Computed values

formula & symmetry & system & functional & result \\
\hline
β-GaS & P63/mmc & - & HSE06+D3 & lowest optical phonon at the zone centre (negative if imaginary) 24.42 cm⁻¹ \\
Mn2B & I4/mcm & +1% biaxial strain in the (100) plane & HSE06 hybrid DFT & lowest optical phonon at the zone centre (negative if imaginary) -125.5 cm⁻¹ \\
rhombohedral Cd$_2$InGa$_3$O$_8$ & R-3m & - & r2SCAN meta-GGA & lowest optical phonon at the zone centre (negative if imaginary) 113.1 cm⁻¹; mean lattice thermal conductivity at 300 K 11.46 W/(m K); lattice thermal conductivity across the c axis at 300 K 10.07 W/(m K); lattice thermal conductivity along the c axis at 300 K 14.23 W/(m K); mean lattice thermal conductivity at 300 K with a single isotope of each element 11.60 W/(m K) \\
tetragonal Hf$_2$Si & I4/mcm & under uniaxial strain of +1% in the [110] direction & PET-MAD-S 1.6 (machine-learned potential) & lowest optical phonon at the zone centre (negative if imaginary) 103.8 cm⁻¹ \\
PdPtSn2S8 & P-1 & +3.6% biaxial strain in the (100) plane & r2SCAN+D3(BJ) & lowest optical phonon at the zone centre (negative if imaginary) 76.52 cm⁻¹ \\
rock-salt SrO & Fm-3m & under +2.4% shear between [001] and [110] & PET-OMAD-S (machine-learned potential) & lowest optical phonon at the zone centre (negative if imaginary) 194.6 cm⁻¹ \\
rhombohedral Mg$_3$ZnSi$_2$O$_8$ & R-3m & - & DFT (PBEsol) & lowest optical phonon at the zone centre (negative if imaginary) 136.6 cm⁻¹; mean electronic relative permittivity 3.346; long-wavelength refractive index (mean over directions) 1.829; birefringence (extraordinary less ordinary index) -0.032 \\
rhombohedral SrIrZn$_2$ & R3m & - & PET-OMat-S (machine-learned potential) & lowest optical phonon at the zone centre (negative if imaginary) 65.02 cm⁻¹ \\
orthorhombic SnTe & Pnma & - & DFT (PBEsol) & lowest optical phonon at the zone centre (negative if imaginary) 29.32 cm⁻¹ \\
hexagonal Ni$_3$Sn & - & under biaxial strain of +1.6% in the (10-10) plane, other dimensions fixed & HSE06 hybrid DFT & lowest optical phonon at the zone centre (negative if imaginary) 96.96 cm⁻¹ \\
tetragonal NaLiIn$_2$Se$_4$ & I-4 & - & DFT (PBEsol) & lowest optical phonon at the zone centre (negative if imaginary) 49.72 cm⁻¹; mean electronic relative permittivity 5.683; long-wavelength refractive index (mean over directions) 2.384; birefringence (extraordinary less ordinary index) 0.090 \\
hexagonal VN & P-62m & - & SevenNet-0 (machine-learned potential) & lowest optical phonon at the zone centre (negative if imaginary) -123.2 cm⁻¹ \\
tetragonal Sr$_4$Sc$_4$In$_3$Ga & I4mm & under uniaxial strain of +1% in the [110] direction & PET-OMat-S (machine-learned potential) & lowest optical phonon at the zone centre (negative if imaginary) 60.14 cm⁻¹ \\
PbSe2 & I4/mcm & -0.75% biaxial strain in the (001) plane & PET-MAD-S 1.6 (machine-learned potential) & lowest optical phonon at the zone centre (negative if imaginary) -26.52 cm⁻¹ \\
tetragonal Fe$_2$Co & I4/mmm & pressure: 16 GPa & r2SCAN meta-GGA & lowest optical phonon at the zone centre (negative if imaginary) 275.4 cm⁻¹ \\
triclinic AgPbF$_6$ & P-1 & - & DFT (PBEsol) & lowest optical phonon at the zone centre (negative if imaginary) 52.15 cm⁻¹ \\
Si & Ia-3 & - & PET-OMAD-S (machine-learned potential) & lowest optical phonon at the zone centre (negative if imaginary) 107.0 cm⁻¹ \\
rhombohedral Pb$_4$SSe$_3$ & R-3m & - & r2SCAN meta-GGA & lowest optical phonon at the zone centre (negative if imaginary) 27.51 cm⁻¹ \\
orthorhombic TiPt$_4$Al & Cmmm & under biaxial strain of +3% in the (001) plane, other dimensions fixed & DFT (PBEsol) & lowest optical phonon at the zone centre (negative if imaginary) 45.66 cm⁻¹ \\
tetragonal SrZnSi$_3$ & I4mm & - & PET-OMAD-S (machine-learned potential) & lowest optical phonon at the zone centre (negative if imaginary) 108.3 cm⁻¹ \\
InAlTe3 & P21/m & on the lattice of BiAlTe3 & PET-OMAD-S+D3(BJ) (machine-learned potential) & lowest optical phonon at the zone centre (negative if imaginary) 33.74 cm⁻¹ \\
Fe3InAl2 & P4/mmm & - & PET-OMat-S (machine-learned potential) & lowest optical phonon at the zone centre (negative if imaginary) 93.05 cm⁻¹ \\
monoclinic Cu$_2$MgSiSeTe$_3$ & Cm & - & r2SCAN meta-GGA & lowest optical phonon at the zone centre (negative if imaginary) 52.84 cm⁻¹ \\
tetragonal MgAg$_4$Zn$_2$Ga & P4/mmm & - & DFT (PBEsol) & lowest optical phonon at the zone centre (negative if imaginary) 58.95 cm⁻¹ \\
orthorhombic La$_3$NbO$_7$ & Cmcm & - & r2SCAN meta-GGA & lowest optical phonon at the zone centre (negative if imaginary) -51.13 cm⁻¹; mean electronic relative permittivity 4.677; long-wavelength refractive index (mean over directions) 2.163 \\
tetragonal Cu$_2$InFeSe$_4$ & I-42m & - & DFT (PBEsol) & lowest optical phonon at the zone centre (negative if imaginary) 59.98 cm⁻¹ \\
trigonal HfPd$_2$P$_2$ & P-3m1 & - & PET-OMat-S (machine-learned potential) & lowest optical phonon at the zone centre (negative if imaginary) 112.3 cm⁻¹ \\
BaSr3Pd & Pm-3m & - & PET-OMat-S (machine-learned potential) & lowest optical phonon at the zone centre (negative if imaginary) 41.75 cm⁻¹ \\
monoclinic Ba$_2$CaO$_3$ & C2/c & - & r2SCAN+D4 & lowest optical phonon at the zone centre (negative if imaginary) 47.70 cm⁻¹; mean electronic relative permittivity 3.723; long-wavelength refractive index (mean over directions) 1.929 \\
trigonal Ga$_3$Al$_3$N$_2$Sb$_4$ & P3m1 & - & PET-MAD-S 1.6 (machine-learned potential) & lowest optical phonon at the zone centre (negative if imaginary) 11.64 cm⁻¹ \\
rhombohedral AgKH$_2$ & R3m & - & DFT-LDA & lowest optical phonon at the zone centre (negative if imaginary) -543.9 cm⁻¹; mean electronic relative permittivity 7.410; long-wavelength refractive index (mean over directions) 2.722 \\
Sc2RuNi & P4/mmm & - & r2SCAN meta-GGA & lowest optical phonon at the zone centre (negative if imaginary) 141.9 cm⁻¹ \\